DFT results

α-Al2O3, C–vacancy complex (C_{Al}–V_{Al}), charge +2, spin 2, about C1 symmetry, nucleus: Al with 6 O at 1.82 to 2.05 Å, 1.89 Å from the atom with the most spin by HSE (remark: the ground state is unsure; the isotropic part lacks core polarization) → isotropic hyperfine parameter a for ²⁷Al -6.55 MHz, ²⁷Al dipolar hyperfine coupling b (A∥ = a_iso + 2b) 0.27 MHz
AlN, native Al interstitial (Al_{i}), charge 0, spin 1/2, about Cs symmetry, nucleus: Al with 3 N at 1.85 to 2.00 Å and 6 Al at 2.30 to 2.57 Å, part of the defect, 2.3 Å from the atom with the most spin by HSE (remark: the isotropic part lacks core polarization) → isotropic hyperfine parameter a for ²⁷Al -33.0 MHz, ²⁷Al dipolar hyperfine coupling b (A∥ = a_iso + 2b) 21.7 MHz